According to rev-vdW-DF2//r2SCAN+rVV10, the reaction O-H* + MoO2Cl2 → O-MoO2Cl* + HCl at a full inhibitor layer of butyltrihydroxysilane (bound by Si(nBu)(OH)3 + H* → SiC4H11O2* + H2O; 2.8 per nm²) on amorphous SiO2 with 4.1 OH per nm² (1.45 nm² cell) (remark: not checked against measurements; one patch of a glass that a learned potential made; the slab has a lower form) has a ΔE, separated reactants → adsorbed products of 0.42 eV.